crystal & space group & functional & remark & formation energy [eV/atom] & experimental value \\
\hline
RuBiO4 & Cmcm, No. 63 & SevenNet-0 (machine-learned potential) & - & -1.1 & - \\
CdHg4S2Se3 & Imm2, No. 44 & BEEF-vdW & doubtful: it includes the strain energy of another functional's geometry & -0.2 & - \\
HfCo2P2 & P-3m1, No. 164 & PBEsol & - & -1.0 & - \\
ordered Ge1.5Si1.5N4 & Cc, No. 9 & PBEsol & - & -0.7 & - \\
AsSeCl & C2/m, No. 12 & LDA & doubtful: it includes the strain energy of another functional's geometry & -0.4 & - \\
cubic TiS2 & Fd-3m, No. 227 & HSE06 & - & -1.4 & TiS2 (P-3m1): formation enthalpy -407.1 kJ/mol, or -1.4064 eV/atom (298 K) \\
K2IrBr6 & C2/m, No. 12 & r²SCAN+rVV10 & doubtful: it includes the strain energy of another functional's geometry & -1.3 & - \\
Sc2Pt2Ga & Immm & r2SCAN & - & -1.2 & - \\
MnAlSi & Pnma, No. 62 & r2SCAN & doubtful: it includes the strain energy of another functional's geometry & -0.3 & - \\
Li2BaSiSSe3 & Cm, No. 8 & LDA & - & -1.3 & - \\
Ba4Sr2Ca3 & C2/m, No. 12 & PBEsol & - & 0.0 & - \\
high-temperature La2WO6 & - & PBEsol & - & -3.1 & La2WO6 (phase not stated): formation enthalpy -2807 kJ/mol, or -3.233 eV/atom \\